{"formula": "sodium orthoantimonate (Na₃SbO₄)", "sg": "P2/c", "xc": "r2SCAN", "ε(0)": 10}
{"formula": "α-pentatantalum trisilicide", "xc": "r2SCAN", "(s11 + s12) at T = 0 K [1/TPa]": 2.26, "elastic compliance S13 at 0 K [1/TPa]": -0.84, "elastic compliance S33 at 0 K [1/TPa]": 3.23}
{"formula": "thorium tantalum oxide (ThTa₂O₇)", "sg": "C2/m", "xc": "r2SCAN", "centre wavenumber of the strongest Raman band [cm⁻¹]": 54, "% of total integrated Raman intensity in the dominant peak": 17, "differential Raman cross section per unit volume of the strongest line [×10⁻⁹ per cm per sr]": 200, "total Raman scattering efficiency [×10⁻⁹ per cm per sr]": 1200, "average electronic permittivity εel": 4.97}
{"formula": "Ag₂CdSiTe₂Se₂", "sg": "C2", "case": "electron carriers", "xc": "HSE06+SOC", "Seebeck coefficient at 600 K and a carrier concentration of 1e+18 cm⁻³ [uV/K]": -328, "Seebeck coefficient at 600 K and a carrier concentration of 1e+19 cm⁻³ [uV/K]": -150, "Seebeck coefficient at 600 K and a carrier concentration of 1e+20 cm⁻³ [uV/K]": -63}
{"formula": "copper aluminum telluride (CuAl₅Te₈)", "sg": "C2", "xc": "r2SCAN and r2SCAN+rVV10", "highest linear electro-optical (Pockels) coefficient [pm/V]": 3.33, "(n³r)_max [pm/V]": 71.9, "maximum n³r/ε with ε along the applied field [pm/V]": 7.31}
{"formula": "stibnite antimony sulfide", "sg": "Pnma", "case": "free holes", "xc": "HSE06+SOC", "Seebeck coefficient at 900 K and a carrier concentration of 1e+18 cm⁻³ [uV/K]": 722, "Seebeck coefficient at 900 K and a carrier concentration of 1e+19 cm⁻³ [uV/K]": 525, "Seebeck coefficient at 900 K and a carrier concentration of 1e+20 cm⁻³ [uV/K]": 332, "Seebeck coefficient at 900 K and a carrier concentration of 1e+21 cm⁻³ [uV/K]": 164}
{"formula": "melilite-type Sr₂CoGe₂O₇", "xc": "r2SCAN+U and HSE06", "maximum thickness-shear electromechanical coupling coefficient k² [%]": 0.6, "maximum effective transverse piezoelectric coefficient e31,f [C m⁻²]": 0.15, "energy harvesting figure of merit in the optimum orientation [GPa]": 0.3}
{"formula": "SiAsSe₃", "sg": "R3̄", "case": "300 K", "xc": "r2SCAN+rVV10", "phonon thermal conductivity in the a direction inside one 100 nm grain [W m-1 K-1]": 1.8, "lattice thermal conductivity along the b axis within a single 100 nm grain [W m-1 K-1]": 1.8, "κL along c in a single 100 nm grain [W m-1 K-1]": 0.34}
{"formula": "Sr₂ZnGe₂O₇ melilite", "xc": "HSE06", "electronic part of the relative permittivity (εel)": 2.91, "refr. index": 1.71, "double refraction": 0.005, "below-gap reflectance": 0.068, "electronic polarisability [Å³ per formula unit]": 16.5}
{"formula": "SrMg2WN4", "sg": "Pmn21", "xc": "r2SCAN", "mean on-site interatomic force constant (IFC) for Sr [N/m]": 132, "mean on-site interatomic force constant (IFC) for Mg [N/m]": 151, "mean on-site interatomic force constant (IFC) for W [N/m]": 807, "mean on-site interatomic force constant (IFC) for N [N/m]": 267}
{"formula": "Nd2BiN", "sg": "P4/nmm", "xc": "r2SCAN+SOC", "remark": "The undoped crystal's own electrons and holes change the coefficient by 10 μV/K or more up to 10²⁰ per cm³ at 300 K, up to 10²¹ at 600 K and up to 10²¹ at 900 K, and the second set's often at heavier doping and lower temperature too. Those values, of which some even have their sign reversed, hang on the overlap, and on giving electrons and holes the same relaxation time. r2SCAN can close a real gap. In the DFT code and without spin-orbit coupling, HSE06 gives these bands no gap", "undoped conductivity σ divided by scattering time τ at 300 K [×10¹⁸ per Ω m s]": 26, "undoped conductivity σ divided by scattering time τ at 600 K [×10¹⁸ per Ω m s]": 28, "undoped conductivity σ divided by scattering time τ at 900 K [×10¹⁸ per Ω m s]": 33}
{"formula": "thallium cadmium chloride (TlCdCl₃)", "sg": "Pnma", "case": "electron carriers", "xc": "HSE06+SOC", "peak thermoelectric power factor per relaxation time at 300 K [×10¹⁰ W/(m K² s)]": 8.3, "peak thermoelectric power factor per relaxation time at 600 K [×10¹⁰ W/(m K² s)]": 16, "peak thermoelectric power factor per relaxation time at 900 K [×10¹⁰ W/(m K² s)]": 24}
{"formula": "CsNbB₂O₆", "sg": "Pmn2₁", "xc": "r2SCAN", "first-neighbor distance r(B–O) [Å]": 1.35, "first-neighbor distance r(Nb–O) [Å]": 1.79, "first-neighbor distance r(Cs–O) [Å]": 3.12}
{"formula": "Sr4Ta2O9", "sg": "P-3c1", "case": "at 300 K", "xc": "r2SCAN", "phonon frequency below which 50% of the heat is carried for a grain size of 100 nm [cm⁻¹]": 51, "phonon frequency below which 90% of the heat is carried for a grain size of 100 nm [cm⁻¹]": 222}
{"formula": "CuBSeS", "sg": "I2₁2₁2₁", "case": "600 K", "xc": "r2SCAN", "third- to second-order force ratio F3/F2 in percent at classical thermal displacements": 22, "Γ_4ph as a percentage of Γ_total for heat-carrying phonons": 13, "Wigner coherence term as a percentage of total κL": 7}
{"formula": "LaNiIO6", "sg": "P312", "case": "at 300 K", "xc": "r2SCAN", "phononic part of the thermal conductivity [W m-1 K-1]": 6.2, "lattice thermal conductivity κl in the absence of isotopic disorder [W m-1 K-1]": 6.2, "κL at 100 nm grain size [W m-1 K-1]": 4.4, "lattice thermal diffusivity (D_lat) [mm²/s]": 2.7, "isochoric heat capacity per unit volume [MJ/(m³ K)]": 2.34, "heat-capacity-weighted anharmonic linewidth (% of frequency)": 1.4}